Simulation summary

Si29Li8.7O62.3 glass was studied in r²SCAN (remark: a learned potential made the glass), where its static dielectric constant equals 5.21.
Within r²SCAN, In31.2Mg11O57.8 glass (remark: a learned potential made the glass) is found to have a static dielectric constant of 14.3.
Within r²SCAN, Si20.7Mg7.4P4.6Ge2.5O65 glass (remark: a learned potential made the glass) is found to have a static dielectric constant of 5.06.
Within r²SCAN, AsSbSe glass (atomic ratio As:Sb:Se = 25:26:49) (remark: a learned potential made the glass) is found to have a static dielectric constant of 21.2.
Within r²SCAN, Si17.7Al12.8Ti5O64.5 glass (remark: a learned potential made the glass) is found to have a static dielectric constant of 6.44.
Within r²SCAN, amorphous B39H35N26 at 1.960 g/cm³ (remark: a learned potential made the glass) is found to have a static dielectric constant of 5.83.
Within r²SCAN, non-crystalline Ti–Si–Zr–O (20 at.% Ti, 8.3 at.% Si, 5 at.% Zr and 66.7 at.% O) (remark: a learned potential made the glass) is found to have a static dielectric constant of 17.8.
Within r²SCAN, In28Ga12O60 glass (remark: a learned potential made the glass) is found to have a static dielectric constant of 15.2.
Within r²SCAN, Y15.9Zr10.4Ta8.3O65.4 glass (remark: a learned potential made the glass) is found to have a static dielectric constant of 20.4.
Within r²SCAN, SiN:H glass (49 at.% Si, 21 at.% N and 30 at.% H, ρ = 2.051 g/cm³) (remark: a learned potential made the glass) is found to have a static dielectric constant of 9.03.
Within r²SCAN, Hf21.1Al8.6Sc6.1O64.2 glass (remark: a learned potential made the glass) is found to have a static dielectric constant of 16.6.
SiB:H glass (40 at.% Si, 15 at.% B and 45 at.% H, ρ = 2.130 g/cm³) was studied in r²SCAN (remark: a learned potential made the glass), where its static dielectric constant equals 13.4.
Within r²SCAN, Zr10Hf9Ta7.4Ti5.8O67.9 glass (remark: a learned potential made the glass) is found to have a static dielectric constant of 19.6.
Within r²SCAN, Si27.9P3B2.3O66.8 glass (remark: a learned potential made the glass) is found to have a static dielectric constant of 3.86.
Ti23.2Hf8.4Al2O66.3 glass was studied in r²SCAN (remark: a learned potential made the glass), where its static dielectric constant equals 26.8.
Within r²SCAN, Si–Ca–Y–O–N glass (27.5 at.% Si, 6.5 at.% Ca, 4.2 at.% Y, 49.4 at.% O and 12.3 at.% N) (remark: a learned potential made the glass) is found to have a static dielectric constant of 8.38.
Within r²SCAN, GeAsSe glass (atomic ratio Ge:As:Se = 16:8:76) (remark: a learned potential made the glass) is found to have a static dielectric constant of 8.20.
Within r²SCAN, Sn13In10.3Zr8.6W2.4O65.8 glass (remark: a learned potential made the glass) is found to have a static dielectric constant of 17.2.
Within r²SCAN, Hf25.4Nb6.8O67.8 glass (remark: a learned potential made the glass) is found to have a static dielectric constant of 19.3.
Al13.4Zn11.4Si7.9Ge6.7O60.6 glass was studied in r²SCAN (remark: a learned potential made the glass), where its static dielectric constant equals 9.17.
Within r²SCAN, SiN glass (ρ = 2.738 g/cm³) (remark: a learned potential made the glass) is found to have a static dielectric constant of 9.18.
amorphous Al54Ge46 oxide was studied in r²SCAN (remark: a learned potential made the glass), where its static dielectric constant equals 8.95.
Ta12.2Zr9.6Hf5.8Lu4.5O67.9 glass was studied in r²SCAN (remark: a learned potential made the glass), where its static dielectric constant equals 19.8.
Within r²SCAN, Si19.2Al13.7Mg4.1O63 glass (remark: a learned potential made the glass) is found to have a static dielectric constant of 6.01.